{"compound": "Mg4PbS3Se2", "space_group": "Imm2, orthorhombic", "method": "HSE06", "E_form [eV/atom]": -1.25}
{"compound": "W2S3Se", "space_group": "R3m", "system": "R3m order with 5% unlike pairs", "method": "PET-OMAD-S+D3(BJ) (machine-learned potential)", "E_form [eV/atom]": -0.91}
{"compound": "MoV3C4", "space_group": "Imma, orthorhombic", "method": "HSE06", "remark": "doubtful: it includes the strain energy of another functional's geometry", "E_form [eV/atom]": -0.37}
{"compound": "A15 Mo3Ge", "method": "r2SCAN", "E_form [eV/atom]": -0.16, "experimental value": "formation enthalpy = -21 kJ/mol"}
{"compound": "Y2Ru3Au", "space_group": "R-3m", "method": "r2SCAN", "E_form [eV/atom]": -0.40}
{"compound": "Cu3SbTe4", "space_group": "C2/m, monoclinic", "method": "r2SCAN", "E_form [eV/atom]": 0.00}
{"compound": "Ni2Pt7", "space_group": "Fmmm", "method": "HSE06", "remark": "doubtful", "E_form [eV/atom]": -0.24}
{"compound": "C14H10Al2Cl4O4", "space_group": "P-1", "method": "HSE06+D3(BJ)", "E_form [eV/atom]": -0.63}
{"compound": "Zn2Au4ScMg", "space_group": "R3m, rhombohedral", "system": "ordered R3m structure with 75% unlike-atom pairs", "method": "MACE-MPA-0 (machine-learned potential)", "E_form [eV/atom]": -0.49}
{"compound": "Al2CuAgAu4", "space_group": "R-3m, rhombohedral", "method": "r2SCAN", "E_form [eV/atom]": -0.24}
{"compound": "PbHgSe", "space_group": "P4/nmm, tetragonal", "method": "WC", "E_form [eV/atom]": -0.33}
{"compound": "Rh2Ru2WNb", "space_group": "Imm2, orthorhombic", "method": "RPA@r2SCAN", "E_form [eV/atom]": 0.12}
{"compound": "HgPb2SeTe2", "space_group": "I4/mmm, tetragonal", "method": "OFR2", "remark": "doubtful: it includes the strain energy of another functional's geometry", "E_form [eV/atom]": -0.31}
{"compound": "Rh3Co4Ag", "space_group": "Cm", "method": "PET-OMat-S (machine-learned potential)", "E_form [eV/atom]": 0.15}
{"compound": "CuSr8N4", "space_group": "R-3m, rhombohedral", "method": "r2SCAN", "E_form [eV/atom]": -0.60}
{"compound": "In4Ga2N3As3", "space_group": "P3m1", "method": "WC", "remark": "doubtful: it includes the strain energy of another functional's geometry", "E_form [eV/atom]": 0.01}